DFT results

Cs$_{2}$FeSnBr$_{6}$ (space group Immm, No. 71); r²SCAN+U+rVV10 shifted to the HSE06 gap; zero-frequency electronic refractive index 2.08; electronic part of the relative permittivity (ε$_{el}$) 4.32; n at 589 nm 2.23; direct absorption edge (α = 1 μm⁻¹) 2.75 eV; theoretical absorption onset relative to the band gap 0.12 eV; direct absorption edge (α = 10 μm⁻¹) 2.96 eV